First-principles data

When Co substituting for Ni (site 2 of 2) in MgNi₂AsO₆ (space group R3, #146) (1 in every 8 substituted) is calculated with r2SCAN, the DOS within ~0.4 eV of E_F is 0.190 states/eV per atom, the DOS spin polarization near E_F is 94.77 %, the cell spin magnetic moment is 11 μ_B and the max. atomic spin moment m_s is 1.527 μ_B.